{"compound": "KPtH2Cl8", "space_group": "P-1", "method": "r2SCAN+rVV10 shifted to the HSE06 gap", "index of refraction n for 589 nm light": 1.82}
{"compound": "Ag1 Cs2 O4 Pd1", "space_group": "Amm2, No. 38", "method": "r2SCAN shifted to the HSE06 gap", "index of refraction n for 589 nm light": 1.51}
{"compound": "Li4 O6 Re1 Zn1", "space_group": "C2, No. 5", "method": "r2SCAN shifted to the HSE06 gap", "index of refraction n for 589 nm light": 1.26}
{"compound": "Ni1 O6 Se2 Tl2", "space_group": "C2/m, No. 12", "method": "r2SCAN+U+rVV10 shifted to the HSE06 gap", "refractive index (589 nm, 3° from c)": 2.04, "index of refraction along b at a wavelength of 589 nm": 2.14, "RI (589 nm, ⊥ bc plane)": 2.17}
{"compound": "Li1 S1 Sb1 Se1", "space_group": "Cc, No. 9", "method": "r2SCAN shifted to the HSE06 gap", "index of refraction n for 589 nm light": 2.87}
{"compound": "Ba2 O6 Re1 Sr1", "space_group": "R-3, No. 148", "method": "r2SCAN shifted to the HSE06 gap", "index of refraction n for 589 nm light": 0.24}
{"compound": "Am1 Cr2 F12", "space_group": "P-1, No. 2", "method": "r2SCAN+U+rVV10 shifted to the HSE06 gap", "index of refraction n for 589 nm light": 1.38}
{"compound": "PbYbF6", "space_group": "C2/m", "method": "r2SCAN shifted to the HSE06 gap", "index of refraction at 22° to the a-axis for a wavelength of 589 nm": 1.62, "refractive index (589 nm, 42° from c)": 1.63, "index of refraction along b at a wavelength of 589 nm": 1.66}
{"compound": "Rb2IBr8", "space_group": "P-1", "method": "r2SCAN+rVV10 shifted to the HSE06 gap", "index of refraction n for 589 nm light": 2.11}
{"compound": "Ba1 I1 O6 Pt1", "space_group": "P312, No. 149", "method": "r2SCAN shifted to the HSE06 gap", "refractive index perpendicular to the c axis at 589 nm": 2.26, "real part of the refractive index for E ∥ c at 589 nm": 1.86}
{"compound": "C26H10F2N4S2", "space_group": "P-1, No. 2", "method": "r2SCAN+rVV10 shifted to the HSE06 gap", "index of refraction n for 589 nm light": 1.41}
{"compound": "F2 Mg1 Mn1 O8 P2 V1", "space_group": "P-1, No. 2", "method": "r2SCAN+U shifted to the HSE06 gap", "index of refraction n for 589 nm light": 1.32}
{"compound": "Ag1 Cr1 O4", "space_group": "P21/c, No. 14", "method": "r2SCAN+rVV10 shifted to the HSE06 gap", "index of refraction n for 589 nm light": 2.14}
{"compound": "C30H30O4", "space_group": "P-1, No. 2", "method": "r2SCAN+rVV10 shifted to the HSE06 gap", "index of refraction n for 589 nm light": 1.37, "absorption coefficient at 589 nm from direct transitions [per μm]": 13}
{"compound": "Br1 Ce2 I1 O2", "space_group": "P4mm, No. 99", "method": "r2SCAN+U shifted to the HSE06 gap", "refractive index perpendicular to the c axis at 589 nm": 2.02, "real part of the refractive index for E ∥ c at 589 nm": 1.94}
{"compound": "Ba6 O15 Rh5", "space_group": "R32, No. 155", "method": "r2SCAN shifted to the HSE06 gap", "index of refraction n for 589 nm light": 2.14}